HSE06 ΔSCF on r²SCAN+rVV10 geometries run on SiO2 (amorphous, dried, strained and exposed Si, free OH: 1.4/nm²), C atom (bonded to 2 O and C) of intact adsorbed EtCOOH, 0.69 nm⁻² coverage (remark: its lab check passed, but had no case like this; one small patch, and a learned potential made the glass; the surface is metastable, as it has a lower form; at best metastable, as a reacted form is lower; less sure, as electrons probably drifted into a level that the hole pulls down) finished: core-level C 1s binding energy (from the vacuum level of the adsorbate-free surface, calibrated to one measured line) = 296.23 eV
RPBE//r²SCAN+rVV10 run on Ir(111), with a quarter layer of O in fcc hollows (2×2), after adsorbing 11.8 Cl per nm², removal of one surface atom as IrCl3(g), 1.02 nm² cell (remark: not checked against measurements; a rebuilt layer, which a real surface needn't reach; an upper bound; r2SCAN+rVV10's magnetism here may be an artefact) finished: removal energy (at the easiest site found, with any ligands taken from the surface) = 1.72 eV
binary-encounter-Bethe (BEB) theory on Hartree-Fock orbitals with an ωB97M-V threshold run on gaseous CH3CF2, name: 1,1-difluoroethyl radical (remark: not checked against measurements) finished: electron-impact ionization rate coefficient (Maxwellian electrons, kT = 2 eV) = 8.2e-17 m³/s, electron-impact ionization rate coefficient (Maxwellian electrons, kT = 3 eV) = 6.2e-16 m³/s, electron-impact ionization rate coefficient (Maxwellian electrons, kT = 5 eV) = 4.5e-15 m³/s, electron-impact ionization rate coefficient (Maxwellian electrons, kT = 10 eV) = 2.9e-14 m³/s
r2SCAN run on substitutional Cu at the Ni site of the Σ5 (310)[001] symmetric tilt grain boundary in CsCl-type NiAl, one impurity atom per 0.78 nm² (remark: not checked against measurements; the host has moments that may be an artifact) finished: Rice-Wang change in the work of separation per solute atom (negative if embrittling) (solute left where the cleavage finds it) = -0.47 eV, change in the work of separation per area (solute left where the cleavage finds it) = -0.10 J/m², free-surface segregation energy from a substitutional site in bulk NiAl (negative if bound) (solute left where the cleavage finds it) = -0.73 eV
r2SCAN run on N vacancy close to the interface between SiO2 and the underlying Si3N4, at a depth of 5.8 Å in amorphous Si3N4 from interface 1, 3-fold coordinated by Si (remark: one site in one model; shallow levels aren't counted; includes a wider rearrangement of the stack; probably a metastable form) finished: stable charge with the Fermi level at the VBM of amorphous Si3N4 = 1 e, stable charge with the Fermi level at the CBM of amorphous Si3N4 = -3 e
RPBE + harmonic transition-state theory on rescaled r²SCAN geometries and vibrations run on IrAl (Pm-3m, no. 221), diffusion of interstitial N (remark: not checked against measurements; the real crystal is probably full of vacancies, unlike this ideal one; most of the impurity would be trapped at vacancies, so a measured diffusivity would be lower) finished: log10 of the diffusivity in m²/s (100 °C) = -13.3, log10 of the diffusivity in m²/s (400 °C) = -10.4, log10 of the diffusivity in m²/s (800 °C) = -9.0, activation energy of diffusion (Arrhenius slope at 400 °C) = 0.49 eV, log10 of the diffusion prefactor D0 in m²/s (400 °C) = -6.8
LAK on r²SCAN geometries run on amorphous In-Ga-Zn oxide (In:Ga:Zn = 1:3:2), Zn atom (bonded to 4 O; 2.86 Å from the defect) at an O vacancy holding two H (charge +2; as one H on metal and a hydroxyl; the missing O was bonded to 2 Ga and 1 Zn; nearest metals Ga at 1.9 Å, Ga at 2.0 Å, Zn at 2.9 Å, Ga at 3.3 Å and Ga at 3.3 Å) (remark: such values missed their lab check; a learned potential made the glass) finished: quadrupole coupling C_Q of ⁶⁷Zn = 34.5 MHz
BEEF-vdW on rescaled rev-vdW-DF2 geometries run on Cl at a subsurface interstitial site of Si-terminated C54-TiSi2(111), axes a < b < c, 1.5 Cl atoms/nm², most stable site 2.15 to 4.3 Å deep (remark: the same calculation in rev-vdW-DF2 missed its lab check on pure metals; the clean surface is partly reconstructed; metastable, as a structure with a displaced host atom lies over 1 eV lower) finished: absorption energy (Cl taken from gaseous HCl minus ½ H2, negative if exothermic) = 4.35 eV, energy relative to Cl on the surface = 5.24 eV
RPBE ΔSCF on r²SCAN+rVV10 geometries run on clean Rh(111) surface, C atom (in C4H10AlO; bonded to H, O and 2 C) of reacted AlMe2(OiPr) (split into C4H10AlO (on Rh) and CH3 (on Rh)), 1.01 nm⁻² coverage (remark: not checked against measurements; other products may be lower) finished: core-level C 1s binding-energy shift (relative to C bonded to H, O and 2 C in gaseous AlMe2(OiPr), after adding the adsorbate-free surface's work function) = -0.68 eV
harmonic transition-state theory on rev-vdW-DF2 run on conversion of adsorbed MoO(NH3)Cl2 to adsorbed MoO(HCl)(NH2)Cl on Mo/N-terminated β-Mo2N(001) (remark: this method missed its lab check on barriers; only an estimate, as no saddle converged) finished: log10 of the forward rate constant in s⁻¹ (200 °C) = -6.6, log10 of the forward rate constant in s⁻¹ (300 °C) = -3.2, log10 of the forward rate constant in s⁻¹ (400 °C) = -0.8, log10 of the backward rate constant in s⁻¹ (300 °C) = 8.2
ωB97M-V//ωB97X-D3(BJ) run on gaseous AlI, name: aluminium monoiodide (remark: not checked against measurements) finished: vertical electron affinity = 0.18 eV, adiabatic electron affinity = 0.35 eV, anion vertical detachment energy = 0.38 eV
PBEsol ΔSCF on r²SCAN+rVV10 geometries run on Ru(0001) slab with an ordered (2×2) overlayer of O adatoms in threefold hcp positions (¼ monolayer), S atom (in F3S; bonded to 3 F, and to Ru of the surface) of reacted SF4 (split into F3S (on Ru) and F (on Ru)), 0.99 nm⁻² coverage (remark: not checked against measurements; other products may be lower) finished: core-level S 2p3/2 binding-energy shift (relative to S bonded to 4 F in gaseous SF4, after adding the adsorbate-free surface's work function) = -4.77 eV
ωB97M-V//ωB97X-D3(BJ) run on gaseous SiPh(OMe)2, name: dimethoxo(phenyl)silicon (remark: not checked against measurements) finished: vertical ionization energy = 7.00 eV, adiabatic ionization energy = 5.55 eV, vertical electron affinity = 0.75 eV, adiabatic electron affinity = 1.57 eV, anion vertical detachment energy = 2.27 eV
B2GP-PLYP-D3(BJ)//ωB97X-D3(BJ) run on gas-phase dissociative ionization e⁻ + RhCp(NH3) → RhCp⁺ + NH3 + 2 e⁻ (remark: not checked against measurements) finished: thermochemical threshold energy at 0 K = 7.52 eV
r²SCAN+rVV10 run on charge-compensated In-doped tetragonal HfO2 (P42/nmc) with In on 6.25% of cation sites and vacancies on 1.56% of O sites, coherent with the (001) plane of the polar phase at -2% biaxial strain, in its own most stable orientation, one SQS supercell (Hf30In2O63) (remark: the tetragonal cell is distorted, and is tetragonal only on average) finished: mean Bader charge of In = 2.00 e, mean Bader charge of Hf = 2.73 e, mean Bader charge of O = -1.36 e
HSE06 ΔSCF on r²SCAN+rVV10 geometries run on AlN(10-10) with one NH2 on each surface Al atom and one H on each surface N atom, Hf atom (bonded to 4 Cl, and to 2 N of the surface) of intact adsorbed HfCl4, 1.08 nm⁻² coverage (remark: not checked against measurements; less sure for a transition metal in a compound) finished: core-level Hf 4f7/2 binding-energy shift (relative to Hf bonded to 4 Cl in gaseous HfCl4) = -3.26 eV
ωB97X-D3(BJ) run on gaseous ZrCl3(acac)⁻, doublet, anion of: (acetylacetonato)trichlorozirconium finished: Hirshfeld charge on the Zr atom = 0.62 e, least positive Hirshfeld charge on one Cl atom = -0.37 e, most positive Hirshfeld charge on one Cl atom = -0.31 e, Hirshfeld charge on the acetylacetonato ligand = -0.63 e, Hirshfeld spin population on the Zr atom = 0.09, Hirshfeld spin population on each Cl atom = 0.01
r2SCAN run on a-In-Zn-O (cation ratio In:Zn = 1:1), In atom (bonded to 5 O; to 6 O without the defect; 3.88 Å from the defect) at an O vacancy (charge +2; the missing O was bonded to 4 In; nearest metals In at 1.8 Å, In at 2.3 Å, In at 2.7 Å, In at 2.7 Å and In at 3.4 Å) (remark: not checked against measurements; a learned potential made the glass; the structure isn't a minimum in HSE06; includes a lasting rearrangement of the glass; without the cell's charged background, about 0.2 eV higher per unit of positive charge; with the core hole its sign may differ) finished: initial-state In 1s binding-energy shift (relative to its element's mean in the defect-free film) = 0.37 eV, initial-state In 1s binding-energy shift (relative to the same atom without the defect) = 0.02 eV
PBEsol ΔSCF on HSE06 geometries run on (001)Si/Si3N4 structure, Si atom (bonded to 4 N at 1.70 to 1.78 Å; 3.1 Å from the defect's centre; 1.6 Å into the amorphous Si3N4 from the interface) at interstitial H (charge +1; 1.5 Å into the amorphous Si3N4 from the interface) in a stack (remark: atoms' shifts narrowly missed their lab check; one small model of the interface; the frozen core made Si's shifts 12% too large in test molecules; includes this model's interface dipole) finished: core-level Si 2p binding-energy shift (relative to the mean line inside the Si without the defect) = 2.53 eV, initial-state part of the Si 2p shift (relative to the mean line inside the Si without the defect) = 1.45 eV, final-state (screening) part of the Si 2p shift (relative to the mean line inside the Si without the defect) = 1.08 eV
transition-state theory on optB88-vdW//r²SCAN+rVV10 run on amorphous HfO2 with 6.7 OH per nm², HfCl4 adsorbed on a full inhibitor layer of methanesulfonic acid (bound by MeSO3H + OH* → CH3SO3* + H2O; 4.2 per nm²), less one molecule per cell,, 1.19 nm² cell (remark: not checked against measurements; one patch of a glass that a learned potential made; the reference layer relaxed to a lower form; with estimated vibrations) finished: Arrhenius activation energy of molecular desorption (250 °C) = 1.18 eV, log10 of the rate constant of molecular desorption in s⁻¹ (150 °C) = 3.5, log10 of the rate constant of molecular desorption in s⁻¹ (250 °C) = 6.2, log10 of the rate constant of molecular desorption in s⁻¹ (350 °C) = 8.0
r2SCAN run on β-Si3N4 (P63/m), Mg on Si's site next to Si on N's site, charge +3, C1 but nearly Cs symmetry, local vibrational mode: the highest of 2, mainly a stretch of N-Si (remark: may depend on the cell's size and k-points; may lie within the host's longitudinal optical band) finished: harmonic wavenumber = 1135 cm-1
CCSD(T)//ωB97X-D3(BJ) run on LuI3 → LuI2 + I (gas phase) (remark: not checked against measurements) finished: bond dissociation energy at 0 K = 3.72 eV
B2GP-PLYP-D3(BJ)//ωB97X-D3(BJ) run on the gas-phase dissociative ionization e⁻ + SnCl4(SMe2) → SnCl4 + Me2S⁺ + 2 e⁻ (remark: not checked against measurements) finished: thermochemical threshold energy at 0 K = 9.08 eV
ωB97M-V//r²SCAN+rVV10 run on hydroxylated (-111) surface of monoclinic ZrO2, bearing 4.5 bridging OH groups per square nanometre, reaction OH* + EtSH → SEt* + H2O (surface group's replacement), in-plane supercell area 1.33 nm² (remark: not checked against measurements) finished: adsorption energy before reaction (negative if bound) = -0.95 eV